Computed values

r2SCAN+SOC gives the (010) surface of Mo2C (Pnnm) (7.8 Å film) a density of states within about 0.2 eV of the Fermi level of 0.774 states/eV per atom.
r2SCAN+rVV10 gives the Co₂Sc₂Si(010) surface (C2/c) (10.0 Å thick film) a density of states within about 0.2 eV of the Fermi level of 0.764 states/eV per atom.
r2SCAN+SOC gives Ga₂BaSi₂ (Cmcm) a density of states within about 0.2 eV of the Fermi level of 0.132 states/eV per atom.
HSE06 gives the (0001) surface of VMo4 (R-3m) (17.9 Å film) a density of states within about 0.2 eV of the Fermi level of 0.539 states/eV per atom.
r2SCAN predicts that the (100) surface of La2Cu2O5 (C2/m) (18.3 Å film) has a density of states within about 0.2 eV of the Fermi level of 0.264 states/eV per atom.
r2SCAN+SOC predicts that the AgHf(001) surface (P4/nmm) (13.1 Å thick film) has a density of states within about 0.2 eV of the Fermi level of 0.848 states/eV per atom.
r2SCAN-L predicts that the (100) surface of Ti4FeNi (Cmmm) (8.4 Å film) has a density of states within about 0.2 eV of the Fermi level of 1.028 states/eV per atom.
LDA+SOC predicts that a thin film exposing the (001) face of InSe (~9 Å thick, outermost In replaced by Ga) has a density of states within about 0.2 eV of the Fermi level of 0.415 states/eV per atom.
HSE03 gives the Ni₅Si(001) surface (Pmmn) (9.8 Å thick film) (remark: doubtful: the cells may be in different spin or electronic states, so their differences needn't come from the stated change) a density of states within about 0.2 eV of the Fermi level of 0.277 states/eV per atom, a spin polarisation near the Fermi level of -19.94 % and a largest spin moment on one atom of 0.914 μB.
HSE06 predicts that the Al₅CuNi₂Ti₂(100) surface (P4/mbm) (13.0 Å thick film) has a density of states within about 0.2 eV of the Fermi level of 0.326 states/eV per atom.
r2SCAN predicts that the (11-20) surface of LaFeSi2 (R-3m) (3.9 Å film) has a density of states within about 0.2 eV of the Fermi level of 0.592 states/eV per atom, a spin polarisation near the Fermi level of -65.62 % and a largest spin moment on one atom of 2.578 μB.
PBEsol gives the GaCoZr₄(101) surface (P4/mcc) (4.1 Å thick film) a density of states within about 0.2 eV of the Fermi level of 1.337 states/eV per atom.